Computed values

With PBE0@PBE, we obtain for Lu2Se3 (Immm) a calculated lowest direct band-gap energy E_dir of 3.407 eV.